First-principles data

At the revTPSS level, Zr2PtS2Se4 [P3m1, No. 156] (remark: doubtful: it includes the strain energy of another functional's geometry) shows a formation energy of -1.06 eV atom⁻¹.
At the MS1 level, PbCd2S3 [Imm2, No. 44] shows a calculated energy band gap of 2.16 eV.
At the r2SCAN+D3(BJ)-ATM level, ordered LiI0.25Cl0.25Br0.5 [I-4, No. 82] shows an ε(0) of 4.7.
At the r2SCAN+D3(BJ) level, ScHBrI [R3m, No. 160] shows an average volume per atom of 21.5 Å³/atom.
At the SevenNet-0 (machine-learned potential) level, BiSbO3 [Pna2_1, No. 33] (-1.5% uniaxial strain along [100]) shows an E_strained − E_unstrained of 0.597 meV per atom and a uniaxial normal stress (compression negative) of -0.681 GPa.
At the WC level, L21 FeCo2Ge (+2.4% uniaxial strain along [110]) shows an average DOS within approximately ±0.2 eV of the Fermi level of 1.109 states/eV per atom, an average Fermi velocity of 2.139 10⁵ m/s, a DOS spin polarization near EF of -65.08 % and a largest on-site spin moment of 2.818 μB.
At the r2SCAN level, TiPSe [Immm] shows a crystallographic density Dx of 5.246 g/cm^3, an average nearest-neighbor distance of 2.506 Å, an a of 3.401 Å, a length of lattice vector b of 4.851 Å, a c lattice constant of 12.11 Å and a ⟨d⟩ from the Ti site to its 8 NNs of 2.618 Å.
At the r2SCAN level, Sr2PdPtGe6 [Amm2, No. 38] shows an average DOS within approximately ±0.2 eV of the Fermi level of 0.354 states/eV per atom.